Crystal & System & Theory & Remark & Charge-state transition level (0/2−) under the CBM [eV] & Charge-state transition level (0/1−) under the CBM [eV] & Charge-state transition level (1−/2−) under the CBM [eV] \\
\hline
molecule of O$_{2}$ occupying an interstice of an amorphous InGaZnO$_{4}$ network quenched at 270 kelvin per picosecond & mean over sites beside voids & r2SCAN meta-GGA & a learned potential made the glass; not checked against measurements, and a related check on crystals missed & 0.37 & 0.53 & 0.19 \\